1. amorphous InGaZnO4 with 6.9 OH groups/nm², surface Ga atom (bonded to 4 O; 4.6 Å below the adsorbate-free surface's top heavy atom) beside the adsorbed product of the step O-H* + O-Mg(C5H5)* → (O)2Mg* + CpH (earlier: MgCp2 binds at O-H and loses Cp as CpH), coverage 0.86 per nm²: r2SCAN+rVV10 (remark: one small patch, and a learned potential made the glass; the surface is metastable, as it has a lower form; the product may have lower forms) d_min(Ga–O) 1.85 Å, length of the longest gallium–oxygen bond 1.99 Å